According to HSE06, SrPbHgO₂Cl₂ (Cm, #8) (with the lattice vectors of BaPbHgO₂Cl₂) has a ΘD (elastic) of 131.1 K.
At the PBEsol level, Cu3Au-type VPt₃ shows a ΘD (elastic) of 355.8 K.